{"compound": "rhombohedral potassium bismuth disulfide (KBiS₂)", "space_group": "R-3m", "method": "G0W0 from r2SCAN (with r2SCAN's spin-orbit coupling added)", "computed minimum direct band gap (G0W0+SOC) [eV]": 2.11, "computed G₀W₀+SOC gap difference Eg(direct) − Eg(fundamental) [eV]": 0.33}
{"compound": "tetragonal BaLi₂S₄Si", "space_group": "I-42m", "method": "G0W0 from r2SCAN (with r2SCAN's spin-orbit coupling added)", "computed minimum direct band gap (G0W0+SOC) [eV]": 4.65, "computed G₀W₀+SOC gap difference Eg(direct) − Eg(fundamental) [eV]": 0.00}
{"compound": "monoclinic SeTe₂Zn₃", "space_group": "Cc", "method": "G0W0 from r2SCAN (with r2SCAN's spin-orbit coupling added)", "computed minimum direct band gap (G0W0+SOC) [eV]": 2.28, "computed G₀W₀+SOC gap difference Eg(direct) − Eg(fundamental) [eV]": 0.00}
{"compound": "BaGe7N10", "space_group": "Pc", "method": "G0W0 from r2SCAN (with r2SCAN's spin-orbit coupling added)", "computed minimum direct band gap (G0W0+SOC) [eV]": 4.28, "computed G₀W₀+SOC gap difference Eg(direct) − Eg(fundamental) [eV]": 0.12}